Computed values

Within HSE06 hybrid DFT, K4RhO5 [I4] is found to have a calculated smallest direct gap of 2.19 eV and a ρ_calc of 3.17 g/cm3. Within r2SCAN+U, the sodium cobalt fluoride NaCo2F6 [P1] is found to have a calculated smallest direct gap of 1.80 eV.